Formula  Symmetry  Case  Theory  Remark  Result
Co6PdGe4  P3m1  -  HSE06  -  density of states within about 0.4 eV of the Fermi level 0.255 states/eV per atom; spin polarisation near the Fermi level -7.65 %; largest spin moment on one atom 2.045 μB
Sc$_{3}$In$_{3}$SnSe$_{8}$  R$\bar{3}$m, rhombohedral  at 2 GPa  PBEsol  -  density of states within about 0.4 eV of the Fermi level 0.247 states/eV per atom
VMnSe$_{5}$  P2$_{1}$/m, monoclinic  -  rVV10  -  density of states within about 0.4 eV of the Fermi level 0.539 states/eV per atom; spin polarisation near the Fermi level 36.26 %; largest spin moment on one atom 3.065 μB
PbSi$_{2}$  P3m1, trigonal  on the lattice of SnSi2  PBEsol  -  density of states within about 0.4 eV of the Fermi level 0.139 states/eV per atom
Mo$_{2}$CrRuN$_{4}$  P$\bar{3}$m1, trigonal  P-3m1 order with 9% unlike pairs  HSE06  -  density of states within about 0.4 eV of the Fermi level 0.498 states/eV per atom
monoclinic Mo4ReS9Te  Cm  -0.8% isotropic strain within the (001) plane  r2SCAN+D3(BJ)  -  density of states within about 0.4 eV of the Fermi level 0.429 states/eV per atom; spin polarisation near the Fermi level 11.18 %; largest spin moment on one atom 0.548 μB
W5Si3-type V$_{5}$Si$_{3}$  -  -  LDA  -  density of states within about 0.4 eV of the Fermi level 0.775 states/eV per atom
TiNi$_{3}$  P2$_{1}$/m, monoclinic  -  OFR2  -  density of states within about 0.4 eV of the Fermi level 0.903 states/eV per atom
YZnPb  P6$_{3}$/mmc, hexagonal  -  PBEsol  -  density of states within about 0.4 eV of the Fermi level 0.203 states/eV per atom
TaW$_{3}$Se$_{5}$Te$_{3}$  P3m1, trigonal  -  PBEsol+SOC  -  density of states within about 0.4 eV of the Fermi level 0.506 states/eV per atom
Ni2N  Pbcn  -  r2SCAN  -  density of states within about 0.4 eV of the Fermi level 0.855 states/eV per atom
Li2RuO3  C2/c  C2 order with 56% unlike pairs  LDA  -  density of states within about 0.4 eV of the Fermi level 0.549 states/eV per atom; spin polarisation near the Fermi level 5.14 %; largest spin moment on one atom 0.709 μB
Sr3Fe2O4Cl2  I4/mmm  -  PBEsol  -  density of states within about 0.4 eV of the Fermi level 0.376 states/eV per atom; spin polarisation near the Fermi level -67.89 %; shear modulus (Hill average) 44.78 GPa; Young's modulus (Hill average) 110.6 GPa; elastic constant C11 163.3 GPa; elastic constant C12 66.73 GPa
Ta$_{4}$Ru$_{2}$NiAl$_{9}$  P4mm, tetragonal  -4.5% biaxial strain in the (001) plane  LDA+SOC  -  density of states within about 0.4 eV of the Fermi level 0.596 states/eV per atom
CrMoP$_{2}$  P$\bar{3}$m1, trigonal  -  PBEsol  -  density of states within about 0.4 eV of the Fermi level 0.541 states/eV per atom; energy relative to the P-6m2 order with 12% unlike pairs -2.165 meV/atom
Na$_{3}$K$_{3}$Zn$_{2}$NiO$_{6}$  P31m, trigonal  -  vdW-DF2  doubtful: the average over energy may be far from the value at the Fermi level itself, and can even change the other way  density of states within about 0.4 eV of the Fermi level 0.323 states/eV per atom
ScCoBC  Pmc2$_{1}$, orthorhombic  -  r2SCAN+rVV10  -  density of states within about 0.4 eV of the Fermi level 0.565 states/eV per atom; energy relative to the Pmm2 order -45.50 meV/atom
CoPtNi4Si6  Pmm2  -  HSEsol  -  density of states within about 0.4 eV of the Fermi level 0.140 states/eV per atom
VNiSi  Pnma  -  BLYP  -  density of states within about 0.4 eV of the Fermi level 0.785 states/eV per atom
Nb$_{10}$Si$_{6}$C  P$\bar{3}$1m, trigonal  -  revTPSS  -  density of states within about 0.4 eV of the Fermi level 0.473 states/eV per atom
Ta$_{2}$MoWSi$_{2}$C$_{6}$  Cm, monoclinic  +2.4% biaxial strain in the (001) plane  r2SCAN+D3(BJ)-ATM  -  density of states within about 0.4 eV of the Fermi level 0.387 states/eV per atom; energy relative to the unstrained cell 16.18 meV/atom; mean in-plane stress, positive in tension 8.565 GPa
Ba$_{3}$Au$_{2}$Zn$_{2}$P$_{4}$  P$\bar{3}$m1, trigonal  -3% biaxial strain in the (0001) plane  optPBE-vdW  -  density of states within about 0.4 eV of the Fermi level 0.204 states/eV per atom; mean in-plane stress, positive in tension -3.497 GPa
Fe$_{5}$CoRh$_{2}$  P4/mmm, tetragonal  -  PBEsol  -  density of states within about 0.4 eV of the Fermi level 0.806 states/eV per atom; spin polarisation near the Fermi level -45.92 %; shear modulus (Hill average) 97.46 GPa; Young's modulus (Hill average) 254.3 GPa; highest zone-centre vibration of the computed cell 309.0 cm⁻¹; largest spin moment on one atom 2.942 μB
Pt$_{6}$Ni$_{5}$Si  Cmmm, orthorhombic  -  HISS  doubtful: the run may have ended in a false, metastable or unconverged electronic or spin state  density of states within about 0.4 eV of the Fermi level 0.317 states/eV per atom; spin polarisation near the Fermi level -30.97 %; largest spin moment on one atom 1.343 μB
Zr2Pt2Se5Te3  P3m1  +2.4% biaxial strain in the (0001) plane  rev-vdW-DF2  -  density of states within about 0.4 eV of the Fermi level 0.377 states/eV per atom; energy relative to the unstrained cell 10.95 meV/atom; mean in-plane stress, positive in tension 2.904 GPa
Fe$_{4}$PdPtB$_{4}$  P4/m, tetragonal  spins ferromagnetic  LDA  -  density of states within about 0.4 eV of the Fermi level 0.768 states/eV per atom; spin polarisation near the Fermi level -29.06 %; largest spin moment on one atom 1.733 μB
BiO$_{2}$  P4$_{2}$/mnm, tetragonal  started as rutile  HSE06  -  density of states within about 0.4 eV of the Fermi level 0.270 states/eV per atom
Sc6Zr3SO2  C2/m  +6.75% shear strain between [001] and [010]  optB88-vdW  -  density of states within about 0.4 eV of the Fermi level 0.976 states/eV per atom
orthorhombic W4Ta3ReSn4  Amm2  keeping the W4ReMo3Sn4 lattice  r2SCAN+rVV10  -  density of states within about 0.4 eV of the Fermi level 0.500 states/eV per atom
Ti$_{3}$W$_{3}$Al$_{2}$C$_{4}$  P3m1, trigonal  +0.8% uniaxial strain along [0001]  LAK  -  density of states within about 0.4 eV of the Fermi level 0.371 states/eV per atom
WNi$_{2}$Si$_{3}$  Pmc2$_{1}$, orthorhombic  -1.5% biaxial strain in the (100) plane  r2SCAN  -  density of states within about 0.4 eV of the Fermi level 0.214 states/eV per atom; energy relative to the unstrained cell 5.411 meV/atom; mean in-plane stress, positive in tension -4.519 GPa
TaNb$_{2}$Ru$_{8}$Co  Cm, monoclinic  -  LDA  -  density of states within about 0.4 eV of the Fermi level 1.150 states/eV per atom